DFT results

formula	system	theory	remark	work function change upon coating (vacuum level shift, no band bending) [eV]
pristine m-WO$_3$(001)	ordered monolayer of the thiol C6HF5S (R-SH → RS* + H*, R = pentafluorophenyl, H* on a surface anion), 1.84 molecules/nm², 1 per cell	optB88-vdW on rev-vdW-DF2 geometries	this kind of calculation missed its lab check; such changes were mostly too negative; protons moved, so the layer isn't quite the equation's product	-0.42